Calculations on CaSr3S2O2 (P4/mmm) with rSCAN (remark: doubtful: the cell and its end members may not have kept one structure) yield an E_mix (ref. Sr3CaO4 and Sr3CaS4, both Pm-3m) of 282.4 meV per atom.